Simulation summary

## amorphous In-Zn-O with In:Zn = 1:2, O atom (bonded to 2 In and 1 Zn; 3.07 Å from the defect) at an O vacancy (charge 0; the missing O was bonded to 3 In and 1 Zn; nearest metals In at 1.2 Å, Zn at 2.1 Å, In at 2.3 Å, In at 3.1 Å and In at 3.2 Å)
r2SCAN results
remark: not checked against measurements; a learned potential made the glass; the structure isn't a minimum in HSE06; with the core hole its sign may differ
initial-state O 1s core-level binding energy shift relative to the O average in the defect-free film: -0.42 eV
ΔEB(O 1s, initial state) with respect to the same site in the defect-free cell: 0.17 eV

## InGaZnO4 (amorphous, quench rate = 3 K/ps), O atom (bonded to 1 In and 2 Ga; to 2 In and 2 Ga without the defect; 3.35 Å from the defect) at an O vacancy (charge +2; the missing O was bonded to 3 Ga; nearest metals Ga at 1.7 Å, Ga at 2.1 Å, Ga at 2.7 Å, Ga at 2.7 Å and In at 3.3 Å)
r2SCAN results
remark: not checked against measurements; a learned potential made the glass; includes a lasting rearrangement of the glass; without the cell's charged background, about 0.2 eV higher per unit of positive charge; with the core hole its sign may differ
initial-state O 1s core-level binding energy shift relative to the O average in the defect-free film: 0.71 eV
ΔEB(O 1s, initial state) with respect to the same site in the defect-free cell: -0.01 eV

## amorphous InGaZnO_x (In/Ga/Zn molar ratio 2/1/1), O atom (bonded to 1 In, 1 Ga and 2 Zn; 3.81 Å from the defect) at an O vacancy holding two H (charge +2; as one H on metal and a hydroxyl; the missing O was bonded to 1 In, 1 Ga and 1 Zn; nearest metals Ga at 1.8 Å, Zn at 2.1 Å, In at 2.1 Å, Ga at 3.0 Å and Zn at 3.6 Å)
r2SCAN results
remark: not checked against measurements; a learned potential made the glass; includes a lasting rearrangement of the glass; without the cell's charged background, about 0.2 eV higher per unit of positive charge; with the core hole its sign may differ
initial-state O 1s core-level binding energy shift relative to the O average in the defect-free film: 0.49 eV
ΔEB(O 1s, initial state) with respect to the same site in the defect-free cell: 0.05 eV

## Ge(001) with an overlayer of GeO2 (model 2), model's only O atom bonded to one Ge and one H in the amorphous GeO2 in a stack
PBEsol on HSE06 geometries results
remark: atoms' shifts narrowly missed their lab check; one small model of the interface
initial-state O 1s BE shift vs. the mean BE inside a-GeO2: -0.51 eV

## amorphous InGaZnO_x (In/Ga/Zn molar ratio 4/1/1), O atom (bonded to 2 In and 1 Ga; 2.96 Å from the defect) at interstitial H (charge -1; as H on metal; nearest metals In at 1.8 Å, In at 2.1 Å, Zn at 2.2 Å, Zn at 2.8 Å and Ga at 3.0 Å)
r2SCAN results
remark: not checked against measurements; a learned potential made the glass; the structure isn't a minimum in HSE06; usually not the lowest form at this charge; without the cell's charged background, about 0.2 eV higher per unit of positive charge; with the core hole its sign may differ
initial-state O 1s core-level binding energy shift relative to the O average in the defect-free film: 0.33 eV
ΔEB(O 1s, initial state) with respect to the same site in the defect-free cell: 0.07 eV

## amorphous InGaZnO_x (In/Ga/Zn molar ratio 3/1/1), O atom (bonded to 3 In; 3.34 Å from the defect) at an O vacancy holding two H (charge 0; as two H on metals; the missing O was bonded to 2 In and 2 Zn; nearest metals Zn at 1.9 Å, In at 2.2 Å, Zn at 2.5 Å, In at 2.5 Å and Zn at 3.0 Å)
r2SCAN results
remark: not checked against measurements; a learned potential made the glass; with the core hole its sign may differ
initial-state O 1s core-level binding energy shift relative to the O average in the defect-free film: -0.40 eV
ΔEB(O 1s, initial state) with respect to the same site in the defect-free cell: 0.02 eV

## amorphous InGaZnO_x (In/Ga/Zn molar ratio 3/2/1), O atom (bonded to 2 In and 1 Ga; to 2 In and 2 Ga without the defect; 3.37 Å from the defect) at interstitial H (charge +1; as a hydroxyl; nearest metals Ga at 2.4 Å, Zn at 2.5 Å, Ga at 3.1 Å, In at 3.2 Å and Zn at 3.7 Å)
r2SCAN results
remark: not checked against measurements; a learned potential made the glass; without the cell's charged background, about 0.2 eV higher per unit of positive charge; with the core hole its sign may differ
initial-state O 1s core-level binding energy shift relative to the O average in the defect-free film: -0.21 eV
ΔEB(O 1s, initial state) with respect to the same site in the defect-free cell: -0.02 eV

## amorphous InGaZnO_x (In/Ga/Zn molar ratio 2/1/2), O atom (bonded to 1 In and 2 Zn; 3.52 Å from the defect) at an O vacancy holding one H (charge +1; as H on metal; the missing O was bonded to 1 In, 1 Ga and 1 Zn; nearest metals Ga at 1.6 Å, Zn at 2.0 Å, In at 2.4 Å, Zn at 3.5 Å and Zn at 3.7 Å)
r2SCAN results
remark: not checked against measurements; a learned potential made the glass; without the cell's charged background, about 0.2 eV higher per unit of positive charge; with the core hole its sign may differ
initial-state O 1s core-level binding energy shift relative to the O average in the defect-free film: -0.54 eV
ΔEB(O 1s, initial state) with respect to the same site in the defect-free cell: -0.16 eV

## amorphous InGaZnO_x (In/Ga/Zn molar ratio 1/3/6), O atom (bonded to 1 In, 1 Ga and 2 Zn; 2.59 Å from the defect) at an O vacancy holding one H (charge -1; as H on metal; the missing O was bonded to 1 In, 2 Ga and 1 Zn; nearest metals Ga at 1.7 Å, Ga at 1.7 Å, Zn at 1.9 Å, In at 2.6 Å and Ga at 3.2 Å)
r2SCAN results
remark: not checked against measurements; a learned potential made the glass; metals trap two of the electrons, and in HSE06 such forms are almost never as stable as charge +1; without the cell's charged background, about 0.2 eV higher per unit of positive charge; with the core hole its sign may differ
initial-state O 1s core-level binding energy shift relative to the O average in the defect-free film: -0.38 eV
ΔEB(O 1s, initial state) with respect to the same site in the defect-free cell: -0.24 eV

## amorphous InGaZnO_x (In/Ga/Zn molar ratio 10/1/1), O atom (bonded to 3 In; to 4 In without the defect; 3.26 Å from the defect) at interstitial H (charge -1; as a hydroxyl; nearest metals In at 2.5 Å, In at 2.8 Å, In at 2.8 Å, Ga at 2.8 Å and Zn at 2.9 Å)
r2SCAN results
remark: not checked against measurements; a learned potential made the glass; it may ionize in a larger cell; metals trap two of the electrons, and in HSE06 such forms are almost never as stable as charge +1; includes a lasting rearrangement of the glass; without the cell's charged background, about 0.2 eV higher per unit of positive charge; with the core hole its sign may differ
initial-state O 1s core-level binding energy shift relative to the O average in the defect-free film: -0.13 eV
ΔEB(O 1s, initial state) with respect to the same site in the defect-free cell: -0.64 eV

## amorphous Ga2O3 (a-Ga2O3), O atom (bonded to 4 Ga; 2.79 Å from the defect) at an O vacancy holding two H (charge 0; as two H on metals; the missing O was bonded to 3 Ga; nearest metals Ga at 1.6 Å, Ga at 1.8 Å, Ga at 2.7 Å, Ga at 2.8 Å and Ga at 3.4 Å)
r2SCAN results
remark: not checked against measurements; a learned potential made the glass; with the core hole its sign may differ
initial-state O 1s core-level binding energy shift relative to the O average in the defect-free film: 0.69 eV
ΔEB(O 1s, initial state) with respect to the same site in the defect-free cell: 0.08 eV

## amorphous InGaZnO_x (In/Ga/Zn molar ratio 1/1/2), O atom (bonded to 2 In and 2 Zn; 3.20 Å from the defect) at an O vacancy holding two H (charge +2; as one H on metal and a hydroxyl; the missing O was bonded to 2 In and 2 Zn; nearest metals In at 2.0 Å, Zn at 2.5 Å, In at 2.8 Å, Zn at 3.1 Å and Zn at 3.5 Å)
r2SCAN results
remark: not checked against measurements; a learned potential made the glass; without the cell's charged background, about 0.2 eV higher per unit of positive charge; with the core hole its sign may differ
initial-state O 1s core-level binding energy shift relative to the O average in the defect-free film: 0.29 eV
ΔEB(O 1s, initial state) with respect to the same site in the defect-free cell: 0.10 eV

## amorphous In-Ga-O with In:Ga = 1:1, O atom (bonded to 1 In and 2 Ga; 3.90 Å from the defect) at an O vacancy (charge 0; the missing O was bonded to 2 In and 1 Ga; nearest metals In at 1.8 Å, In at 2.3 Å, Ga at 3.0 Å, Ga at 3.1 Å and Ga at 3.3 Å)
r2SCAN results
remark: not checked against measurements; a learned potential made the glass; with the core hole its sign may differ
initial-state O 1s core-level binding energy shift relative to the O average in the defect-free film: 0.07 eV
ΔEB(O 1s, initial state) with respect to the same site in the defect-free cell: -0.31 eV

## amorphous In-Zn oxide (In:Zn = 1:3), O atom (bonded to 1 In and 3 Zn; 2.13 Å from the defect) at interstitial H (charge -1; as a hydroxyl; nearest metals Zn at 2.4 Å, In at 2.5 Å, Zn at 2.6 Å, In at 2.6 Å and Zn at 2.8 Å)
r2SCAN results
remark: not checked against measurements; a learned potential made the glass; metals trap two of the electrons, and in HSE06 such forms are almost never as stable as charge +1; includes a lasting rearrangement of the glass; without the cell's charged background, about 0.2 eV higher per unit of positive charge; with the core hole its sign may differ
initial-state O 1s core-level binding energy shift relative to the O average in the defect-free film: -0.13 eV
ΔEB(O 1s, initial state) with respect to the same site in the defect-free cell: -0.43 eV

## amorphous InGaZnO_x (In/Ga/Zn molar ratio 1/2/1), O atom (bonded to 2 In and 1 Ga; 3.45 Å from the defect) at an O vacancy holding one H (charge +1; as H on metal; the missing O was bonded to 1 In and 2 Ga; nearest metals Ga at 1.8 Å, In at 1.9 Å, Ga at 2.2 Å, Ga at 3.6 Å and Ga at 3.7 Å)
r2SCAN results
remark: not checked against measurements; a learned potential made the glass; includes a lasting rearrangement of the glass; without the cell's charged background, about 0.2 eV higher per unit of positive charge; with the core hole its sign may differ
initial-state O 1s core-level binding energy shift relative to the O average in the defect-free film: -0.75 eV
ΔEB(O 1s, initial state) with respect to the same site in the defect-free cell: -0.10 eV

## amorphous In2O3, O atom (bonded to 4 In; 2.89 Å from the defect) at an O vacancy holding one H (charge +1; as H on metal; the missing O was bonded to 3 In; nearest metals In at 1.9 Å, In at 2.3 Å, In at 2.4 Å, In at 3.4 Å and In at 4.0 Å)
r2SCAN results
remark: not checked against measurements; a learned potential made the glass; without the cell's charged background, about 0.2 eV higher per unit of positive charge; with the core hole its sign may differ
initial-state O 1s core-level binding energy shift relative to the O average in the defect-free film: 0.32 eV
ΔEB(O 1s, initial state) with respect to the same site in the defect-free cell: 0.35 eV

## amorphous InGaZnO_x (In/Ga/Zn molar ratio 4/2/3), O atom (bonded to 3 In and 1 Zn; 3.66 Å from the defect) at interstitial H (charge -1; as H on metal; nearest metals In at 1.8 Å, In at 2.2 Å, Zn at 2.4 Å, In at 2.5 Å and In at 3.1 Å)
r2SCAN results
remark: not checked against measurements; a learned potential made the glass; usually not the lowest form at this charge; without the cell's charged background, about 0.2 eV higher per unit of positive charge; with the core hole its sign may differ
initial-state O 1s core-level binding energy shift relative to the O average in the defect-free film: -0.03 eV
ΔEB(O 1s, initial state) with respect to the same site in the defect-free cell: -0.03 eV

## amorphous Ga-Zn oxide (Ga:Zn = 1:5), O atom (bonded to 1 Ga and 2 Zn; 3.93 Å from the defect) at interstitial H (charge +1; as a hydroxyl; nearest metals Zn at 2.4 Å, Zn at 2.4 Å, Zn at 2.6 Å, Zn at 2.8 Å and Zn at 2.8 Å)
r2SCAN results
remark: not checked against measurements; a learned potential made the glass; includes a lasting rearrangement of the glass; without the cell's charged background, about 0.2 eV higher per unit of positive charge; with the core hole its sign may differ
initial-state O 1s core-level binding energy shift relative to the O average in the defect-free film: -0.11 eV
ΔEB(O 1s, initial state) with respect to the same site in the defect-free cell: 0.07 eV

## amorphous Ga-Zn-O with Ga:Zn = 1:1, O atom (bonded to 3 Ga; 2.90 Å from the defect) at interstitial H (charge -1; as H on metal; nearest metals Zn at 1.6 Å, Ga at 2.2 Å, Ga at 2.4 Å, Ga at 2.9 Å and Ga at 3.0 Å)
r2SCAN results
remark: not checked against measurements; a learned potential made the glass; usually not the lowest form at this charge; without the cell's charged background, about 0.2 eV higher per unit of positive charge; with the core hole its sign may differ
initial-state O 1s core-level binding energy shift relative to the O average in the defect-free film: 0.22 eV
ΔEB(O 1s, initial state) with respect to the same site in the defect-free cell: -0.11 eV

## amorphous InGaZnO_x (In/Ga/Zn molar ratio 1/1/4), O atom (bonded to 1 In, 1 Ga and 2 Zn; 2.97 Å from the defect) at an O vacancy holding one H (charge +1; as H on metal; the missing O was bonded to 1 In and 2 Zn; nearest metals Zn at 1.8 Å, In at 2.0 Å, Zn at 3.0 Å, Zn at 3.1 Å and Ga at 3.1 Å)
r2SCAN results
remark: not checked against measurements; a learned potential made the glass; without the cell's charged background, about 0.2 eV higher per unit of positive charge; with the core hole its sign may differ
initial-state O 1s core-level binding energy shift relative to the O average in the defect-free film: 0.77 eV
ΔEB(O 1s, initial state) with respect to the same site in the defect-free cell: 0.04 eV

## amorphous InGaZnO_x (In/Ga/Zn molar ratio 5/1/6), O atom (bonded to 4 In; 3.82 Å from the defect) at an O vacancy holding two H (charge 0; as two H on metals; the missing O was bonded to 1 In, 1 Ga and 1 Zn; nearest metals Zn at 1.9 Å, Ga at 1.9 Å, In at 2.3 Å, Zn at 3.4 Å and Zn at 3.5 Å)
r2SCAN results
remark: not checked against measurements; a learned potential made the glass; with the core hole its sign may differ
initial-state O 1s core-level binding energy shift relative to the O average in the defect-free film: 0.34 eV
ΔEB(O 1s, initial state) with respect to the same site in the defect-free cell: 0.07 eV

## a-Al2O3-coated a-InGaZnO4, model's only O atom bonded to three Al and one In in the amorphous Al2O3 in a stack
PBEsol on HSE06 geometries results
remark: atoms' shifts narrowly missed their lab check; one small model of the interface; the band offset between the layers probably has the wrong sign
initial-state O 1s BE shift vs. the mean BE inside a-InGaZnO4: -0.90 eV

## amorphous In-Zn-O with In:Zn = 5:1, O atom (bonded to 3 In and 1 Zn; 2.79 Å from the defect) at an O vacancy (charge +2; the missing O was bonded to 3 In and 1 Zn; nearest metals Zn at 2.5 Å, In at 2.6 Å, In at 2.7 Å, In at 2.7 Å and In at 3.0 Å)
r2SCAN results
remark: not checked against measurements; a learned potential made the glass; without the cell's charged background, about 0.2 eV higher per unit of positive charge; with the core hole its sign may differ
initial-state O 1s core-level binding energy shift relative to the O average in the defect-free film: 0.53 eV
ΔEB(O 1s, initial state) with respect to the same site in the defect-free cell: 0.42 eV

## amorphous InGaZnO_x (In/Ga/Zn molar ratio 1/3/2), O atom (bonded to 1 In, 2 Ga and 1 Zn; 2.74 Å from the defect) at interstitial H (charge -1; as a hydroxyl; nearest metals Zn at 2.4 Å, Zn at 2.5 Å, Ga at 2.5 Å, Zn at 2.8 Å and In at 3.1 Å)
r2SCAN results
remark: not checked against measurements; a learned potential made the glass; metals trap two of the electrons, and in HSE06 such forms are almost never as stable as charge +1; includes a lasting rearrangement of the glass; without the cell's charged background, about 0.2 eV higher per unit of positive charge; with the core hole its sign may differ
initial-state O 1s core-level binding energy shift relative to the O average in the defect-free film: 0.32 eV
ΔEB(O 1s, initial state) with respect to the same site in the defect-free cell: 0.11 eV